## wurtzite GaN in P63mc, Cd on Ga's site next to Mg on Ga's site, charge 0, spin 1, about Cs symmetry, nucleus: Ga with 4 N at 1.92 to 1.95 Å, 3.82 Å from the atom with the most spin, mean of 2 alike
HSE06 results
⁶⁹Ga nuclear quadrupole coupling eQV_zz/h: -5.14 MHz
EFG asymmetry parameter η: 0.58
spin density integrated over the atom's Voronoi cell: 0.000 electrons
atomic s spin population ρs (PAW sphere): -0.002 electrons
Nd↑ − Nd↓ in the atom's PAW sphere: 0.004 electrons

## beta-gallium sesquioxide, substitutional lithium impurity at the gallium site (Li_Ga), charge 0, spin 1, on the Ga site with 4 O at a mean 1.84 Å, about C1 symmetry, nucleus: Ga with 6 O at 1.93 to 2.06 Å, 2.02 Å from the atom with the most spin, mean of 2 alike
HSE06 results
⁶⁹Ga nuclear quadrupole coupling eQV_zz/h: 13.6 MHz
EFG asymmetry parameter η: 0.48
spin density integrated over the atom's Voronoi cell: -0.007 electrons
atomic s spin population ρs (PAW sphere): -0.004 electrons
p-orbital spin population in the atom's PAW sphere: -0.007 electrons

## monoclinic ZrO2 in P21/c, F on O's site next to Ga on Zr's site, charge +1, spin 1/2, on the O site with 3 Zr at a mean 2.09 Å, about C1 symmetry, nucleus: Ga with 5 O at 1.90 to 2.12 Å, part of the defect, 2.12 Å from the atom with the most spin
HSE06 results
remark: a lower, rearranged state exists; the sign means little, as η is near 1
⁶⁹Ga nuclear quadrupole coupling eQV_zz/h: 21.9 MHz
EFG asymmetry parameter η: 0.96